Computed values

rhombohedral Ta2CTe2 (R-3m), at the lattice parameters of Ta2CSe2 by HSE06+D3(BJ) (remark: without LO-TO splitting) → maximum zone-center phonon frequency (no LO-TO splitting) 669 cm-1
SrPt2Hg3 (P6/mmm), +1.12% shear strain between [0001] and [11-20] by HSE06 (remark: without LO-TO splitting) → maximum zone-center phonon frequency (no LO-TO splitting) 163 cm-1
rhombohedral Sc2ZnHfO6 (R3) by MACE-MPA-0+D3(BJ) (machine-learned potential) (remark: without LO-TO splitting) → maximum zone-center phonon frequency (no LO-TO splitting) 662 cm-1
monoclinic MgCd2STe2 (C2) by r2SCAN (remark: doubtful; without LO-TO splitting) → maximum zone-center phonon frequency (no LO-TO splitting) 296 cm-1
rhombohedral In5As4Sb (R3m) by r2SCAN (remark: without LO-TO splitting) → maximum zone-center phonon frequency (no LO-TO splitting) 223 cm-1
AgTeF6 (Fm-3m) by HISS (remark: without LO-TO splitting) → maximum zone-center phonon frequency (no LO-TO splitting) 529 cm-1
tetragonal MgTl2SiSe4 (I-42m) by PBEsol (remark: without LO-TO splitting) → maximum zone-center phonon frequency (no LO-TO splitting) 403 cm-1
rhombohedral NbNi3Si4 (R3) by MACE-MPA-0 (machine-learned potential) (remark: without LO-TO splitting) → maximum zone-center phonon frequency (no LO-TO splitting) 385 cm-1